r2SCAN+SOC run on InMgSr₃ (space group Cmcm, #63) finished: calculated bandgap energy = 0.00 eV
r2SCAN+SOC run on ZrCaP (space group P4/nmm, #129) finished: calculated bandgap energy = 0.00 eV
HSE03 run on PtCoZr₄ (space group P4/mcc, #124) finished: calculated bandgap energy = 0.00 eV
DFT-LDA run on Al₂Ti₂Hf, thin film exposing the (100) face, about 7 Å thick (on the ordered crystal's own axes), with Mg for the outermost Al finished: calculated bandgap energy = 0.00 eV
HSE12 run on Cu₂TeSe₃ (010) (space group Cc, #9), 11.4 Å film finished: calculated bandgap energy = 1.09 eV
hybrid DFT (HSE06) run on W₄B₃ (010) (space group C2/m, #12), 7.7 Å film finished: calculated bandgap energy = 0.00 eV
hybrid DFT (HSE06) run on CoZrMg (001) (space group Cmcm, #63), 11.9 Å film finished: calculated bandgap energy = 0.00 eV
MS-B86bl run on Ag3Cu2Al3 (space group P3m1) finished: calculated bandgap energy = 0.00 eV
hybrid DFT (HSE06) run on Al₂In₃N₄As (space group Cm, #8) finished: calculated bandgap energy = 0.00 eV
hybrid DFT (HSE06) run on Tl₃Yb, thin film exposing the (111) face, about 8 Å thick, with Pt for the outermost Tl (remark: 4f levels left out) finished: calculated bandgap energy = 0.00 eV
HISS run on molybdenum dioxydichloride (MoO₂Cl₂) (space group Cc, #9) finished: calculated bandgap energy = 3.56 eV
hybrid DFT (HSE06) run on Rh₂TiSi (100) (space group I4/mmm, #139), 5.9 Å film finished: calculated bandgap energy = 0.00 eV
DFT (r2SCAN) run on Hg2Zn2S3Se (space group Cm) finished: calculated bandgap energy = 0.79 eV
HISS run on Cs₂SbOF₅ (space group I4mm, #107) finished: calculated bandgap energy = 6.11 eV
rev-vdW-DF2 run on WO2F2 (space group Cc), sheet, 1 layer finished: calculated bandgap energy = 2.12 eV
hybrid DFT (HSE06) run on Au3InSb2 (space group I4/mmm), (001) surface, 8.6 Å film finished: calculated bandgap energy = 0.00 eV